Compound & Symmetry & Functional & Formation enthalpy [eV atom⁻¹] \\
\hline
NbSe4 & Pccm & r2SCAN meta-GGA & -0.59 \\
Y2Cu2I & P-6m2, hexagonal & r2SCAN meta-GGA & -0.61 \\
silver aluminum disulfide & R3m, rhombohedral & r²SCAN+rVV10 & -0.83 \\
YMgCdIn & Pmmm & r2SCAN meta-GGA & -0.40 \\
ordered Ta0.5Nb0.5TeI & Imm2, orthorhombic & r²SCAN+rVV10 & -0.53 \\
YPbH2 & P63/mmc, hexagonal & r2SCAN meta-GGA & -0.49 \\
Ce3AlN & Pm-3m, cubic & DFT (PBEsol) & -0.73 \\
ZrBeGe & P63/mmc, hexagonal & r2SCAN meta-GGA & -0.71 \\